Computed values

When the Ca-vacancy pair (CaAl–VO) in alpha-Al2O3 (R-3c, no. 167) (charge +2, spin 1/2, about C1 symmetry, nucleus: Al with 6 O at 1.85 to 1.95 Å, 1.94 Å from the atom with the most spin) is calculated with DD-PBE0 on HSE06 geometries (remark: the isotropic part lacks core polarization), the isotropic ²⁷Al hyperfine coupling a is -16.5 MHz and the axial ²⁷Al hyperfine coupling b (A∥ = a + 2b) is 1.11 MHz.
We ran rev-vdW-DF2 on incoming H atom adsorbed on Rh(211) with 9.4 CO per nm² already on the surface (surface cell area 1.07 nm²) and found that its shortest bond from adsorbate H to surface Rh is 1.81 Å.
When vacancy-mediated Pt diffusion in MoC (P-6m2, no. 187) (substitutional on the Mo site, paired with V_Mo) is calculated with r²SCAN, the Bader charge of Pt (at the transition state) is 0.16 e, the magnetic moment of Pt (at the transition state) is 0 μB, the relaxation volume (at the transition state) is 1.3 Å³, the shortest Pt-C distance (at the transition state) is 2.22 Å and the shortest Pt-Mo distance (at the transition state) is 2.83 Å.
We ran HSE06 ΔSCF on r2SCAN+rVV10 geometries on a C atom (bonded to H and 2 C; one of 4 alike) of intact adsorbed benzotriazole on hydroxylated monoclinic ZrO2(-111), with 4.5 bridging OH per nm² (coverage 0.75 per nm²) (remark: not checked against measurements; at best metastable, as a reacted form is lower; a bond of the surface opens) and found that its core-level C 1s binding-energy shift (relative to C bonded to H and 2 C in gaseous benzotriazole, a mean over 4 such atoms) is -0.57 eV.